DFT results

Calculations on rutile-type TiO₂ (biaxially strained (101) film, ε = -0.5%, space group P21/c) with LDA (remark: not checked against measurements) yield a strain energy relative to the stress-free cell of 1.8 meV per formula unit and a mean in-plane stress (positive if tensile) of -2.0 GPa.
With r2SCAN+rVV10, we obtain for the reaction Si-H + NH3 → Si-NH2 + H2 of one molecule with one Si-H bond in amorphous SiCN:H dielectric whose H atomic fraction is 21% (represented by Si₄₆N₃₂C₂₆H₂₈) (local environment of one 1.49 Å bond selected for an energetically low transition state: target Si linked to 1 H and 3 N, outgoing H to 1 Si) (remark: barely checked against measurements; the glass is a bond-switching model; other bonds change too; this glass's gap and easiest reactions may be those of defects; probably about 0.2 eV too low, to judge by coupled cluster on molecules; the highest of 2 saddles) a transition-state energy (relative to the free gas and the empty glass) of 0.50 eV and an activation barrier (from the molecule's lowest state beside the bond) of 1.02 eV.